DFT results

With r2SCAN+rVV10, we obtain for CdGa$_{2}$Se$_{4}$ (space group R3) a heat of formation of -0.71 eV atom⁻¹.
Calculations on the NiAs-type NbS(20$\bar{2}$1) surface with DFT (r2SCAN) yield a γ$_{surf}$ of 0.97 J/m2.
Calculations on Y2CBr2 (space group P-3m1) with r2SCAN+D4 yield a shear modulus μ of 21 GPa and a tensile modulus of 53 GPa.
With r2SCAN+rVV10, we obtain for Ag$_{2}$SiTe$_{2}$Se (space group Cmc2$_{1}$) a magnetic moment per atom of 0.00 μB per atom.
With DFT (r2SCAN), we obtain for orthorhombic Ag2SO4 (space group Fddd) a volumetric mass density of 5.40 g/cm3 and a decomposition energy ΔE$_{d}$ (compound minus competing phases) of -102 meV atom⁻¹. In the lab, it shows a density of 5.45 g/cm³ (orthorhombic).
With DFT (r2SCAN), we obtain for Mg$_{4}$PoSe$_{3}$ (space group C2/m) a heat of formation of -1.23 eV atom⁻¹.
Calculations on the ordered WTe$_{0.25}$S$_{1.75}$(01$\bar{1}$8) surface (space group R3m) with r2SCAN+D4 (remark: may be polar) yield a γ$_{surf}$ of 0.91 J/m2.
Calculations on the MgNi$_{7}$Ti$_{4}$O$_{16}$(11$\bar{2}$6) surface (space group R$\bar{3}$m) with DFT (r2SCAN) yield a γ$_{surf}$ of 1.71 J/m2.
With r2SCAN+U+rVV10, we obtain for Ni$_{2}$CrCl$_{6}$ (space group C2/m) a magnetic moment per atom of 0.00 μB per atom.
With DFT (r2SCAN), we obtain for the NdThCN(210) surface (space group P4/nmm) an electron work function of 2.33 eV.
With r2SCAN+rVV10, we obtain for the BaSrSb(101) surface (space group I4/mmm) a γ$_{surf}$ of 0.62 J/m2.
Calculations on the ErMgAu(21$\bar{3}$0) surface (space group P$\bar{6}$2m) with DFT (r2SCAN) yield a γ$_{surf}$ of 1.20 J/m2.